First-principles data

| crystal | case | theory | remark | Te 3d core-level shift with respect to Te_Si in the +2 charge state [eV] |
|---|---|---|---|---|
| c-elemental silicon | germanium on a lattice site complexed with tellurium on a lattice site, charge +2, atom: Te with 3 Si at 2.61 to 2.62 Å and 1 Ge at 2.69 Å, part of the defect | HSE06 ΔSCF on r²SCAN geometries | such values missed their lab check, which had only other elements; one k-point can split like atoms by about 0.3 eV | -0.09 |